At the PBEsol level, Sr2ZnAs2 in P3m1 shows an elastic constant C44 of 5.58 GPa, a Hill-averaged Poisson ratio of 0.344, a longitudinal sound velocity v_l (polycrystalline) of 3.505 km/s, a polycrystalline shear wave velocity of 1.711 km/s and a Debye characteristic temperature from elastic data of 186.9 K. When Ga2O3 (C2/m) is measured, the Debye temperature is 738 K. When Ga2O3 (β, C2/m) is measured, the Poisson's ratio is 0.295 (Voigt average from measured single-crystal stiffnesses). According to r²SCAN, corundum-type Ga2O3 has an elastic constant C44 of 88.29 GPa, a Hill-averaged Poisson ratio of 0.310, a longitudinal sound velocity v_l (polycrystalline) of 7.590 km/s, a polycrystalline shear wave velocity of 3.985 km/s and a Debye characteristic temperature from elastic data of 621.8 K. At the MACE-MPA-0 (machine-learned potential) level, V3N2 in R-3c shows an elastic constant C44 of 132.8 GPa, a Hill-averaged Poisson ratio of 0.321, a longitudinal sound velocity v_l (polycrystalline) of 8.011 km/s, a polycrystalline shear wave velocity of 4.112 km/s and a Debye characteristic temperature from elastic data of 642.2 K. According to MACE-MPA-0 (machine-learned potential), Ba2AuAl2 in R-3m has an elastic constant C44 of 0.34 GPa and a Hill-averaged Poisson ratio of 0.355.